Computed values

4H-Ge, neutral single vacancy (V_{Ge}) (site 2 of 2), 32-atom supercell, elemental reference states
functional: GGA-PBE
remark: doubtful
formation energy: 2.17 eV

Hf₃TiO₈ in I4̄2m, neutral native oxygen interstitial (Oᵢ), 24-atom supercell, elemental reference states
functional: MACE-MPA-0+D3(BJ) (machine-learned potential)
formation energy: 1.99 eV

Mo₆InAs in Pm3̄, neutral vacancy on the indium sublattice (V_{In}), 32-atom supercell, elemental reference states
functional: PET-MAD-S 1.6 (machine-learned potential)
formation energy: 1.96 eV

SiGe in Pmc2₁, neutral germanium on the silicon site (Ge_{Si}) (next to 3 Ge and 1 Si), 24-atom cell, Ge-rich growth conditions
functional: revPBE
remark: doubtful: it includes the strain energy of another functional's geometry
formation energy: 0.10 eV

PtCu3Al6 in P3m1, neutral Al-on-Cu antisite (site 2 of 3), 30-atom cell, from the pure elements
functional: optB88-vdW
remark: doubtful: it includes the strain energy of another functional's geometry
formation energy: 1.52 eV

CaGa₂GeTe in P6₃mc, neutral gallium on the tellurium site (Ga_{Te}), 30-atom supercell, elemental reference states
functional: GGA-PBE
formation energy: 1.58 eV

tetragonal HfO₂, neutral vacancy on the hafnium sublattice (V_{Hf}), 24-atom cell, Hf-rich growth conditions
functional: optB86b-vdW
remark: doubtful: it includes the strain energy of another functional's geometry
formation energy: 16.81 eV

TaMoS₂Se₂ in P6̄m2, neutral vacancy on the molybdenum sublattice (V_{Mo}), 24-atom supercell, elemental reference states
functional: r2SCAN+rVV10
remark: doubtful: it includes the strain energy of another functional's geometry
formation energy: 5.50 eV

ZrCu5 in F-43m, neutral N interstitial, 24-atom cell, Zr-rich
functional: GGA-PBE
remark: doubtful: it includes the strain energy of another functional's geometry
formation energy: 0.95 eV

beta-MgCl2 in P-3m1, neutral Li interstitial, under +1% of biaxial strain in the (0001) plane, 27-atom cell, Mg-rich
functional: MACE-MPA-0+D3(BJ) (machine-learned potential)
formation energy: -1.08 eV

In₂GaAlN₄ in Cm, neutral vacancy on the nitrogen sublattice (V_{N}) (site 6 of 8), 32-atom supercell, elemental reference states
functional: GGA-PBE
formation energy: 2.54 eV

rutile IrO₂, neutral native oxygen interstitial (Oᵢ), 24-atom cell, Ir-rich growth conditions
functional: SCAN
remark: doubtful: it includes the strain energy of another functional's geometry
formation energy: 4.83 eV

HfOS in P2₁3, neutral vacancy on the oxygen sublattice (V_{O}), 24-atom supercell, elemental reference states
functional: MACE-MPA-0 (machine-learned potential)
formation energy: 5.88 eV

In₂GaAlO₆ in R3, neutral indium on the aluminum site (In_{Al}), 40-atom supercell, elemental reference states
functional: DFT-LDA
remark: doubtful: it includes the strain energy of another functional's geometry
formation energy: 3.92 eV

Zn₂SeTe in P3m1, neutral native tellurium interstitial (Teᵢ), 36-atom supercell, elemental reference states
functional: GGA-PBE
formation energy: 2.30 eV

Al₃BAs₄ in R3m, neutral arsenic on the boron site (As_{B}), 32-atom supercell, elemental reference states
functional: MACE-MPA-0+D3(BJ) (machine-learned potential)
formation energy: -0.90 eV

Ga₃AlSb₄ in Pmm2, neutral vacancy on the aluminum sublattice (V_{Al}), 32-atom supercell, elemental reference states
functional: PET-OMat-S+D3(BJ) (machine-learned potential)
formation energy: 1.81 eV

Cs3NbO8 in I-42m, neutral Cs vacancy (8-fold site), 48-atom cell, from the pure elements
functional: r²SCAN
formation energy: 4.22 eV

Li2AgCl3 in Immm, neutral F interstitial, 30-atom cell, from the pure elements
functional: SevenNet-l3i5+D3(BJ) (machine-learned potential)
formation energy: -1.83 eV

cubic GaP, neutral vacancy on the gallium sublattice (V_{Ga}), 32-atom cell, Ga-rich growth conditions
functional: GGA-PBE
formation energy: 4.39 eV

Ti₃CN₂ in Immm, neutral vacancy on the titanium sublattice (V_{Ti}) (site 2 of 2), 30-atom supercell, elemental reference states
functional: SevenNet-0 (machine-learned potential)
formation energy: 4.77 eV

MgZn₅O₆ in P3m1, neutral vacancy on the oxygen sublattice (V_{O}) (site 1 of 6), 36-atom supercell, elemental reference states
functional: MACE-MPA-0+D3(BJ) (machine-learned potential)
formation energy: 4.32 eV

Zn4SSe2Te in P3m1, neutral Se interstitial, 32-atom cell, from the pure elements
functional: GGA-PBE
formation energy: 1.93 eV

AuSn₄ in C2/c, neutral native tin interstitial (Snᵢ), 30-atom cell, Au-rich growth conditions
functional: MACE-MPA-0 (machine-learned potential)
formation energy: 1.34 eV